crystal & system & method & remark & result \\
\hline
iPrOH adsorbed on hydroxylated monoclinic HfO2(-111), with 2.3 terminal OH and 2.3 bridging OH per nm² & molecular adsorbate, areal density 0.76 nm⁻² & ωB97M-V//r2SCAN+rVV10 & not checked against measurements & binding energy to the surface (negative if bound) -1.57 eV \\
Br substituting for one Nb atom in the first layer of the Nb(110) surface & Br displaced from the lattice site after relaxation & rev-vdW-DF2 & metastable, as the impurity lies lower away from the site & height h of Br above the top atoms of the bare surface 1.62 angstrom; off-centre displacement of the bromine atom 2.01 angstrom; distance from the bromine atom to its nearest niobium neighbor 2.67 angstrom; Bader net atomic charge Q(Br) -0.65 e; largest atomic displacement in the host lattice 0.15 angstrom \\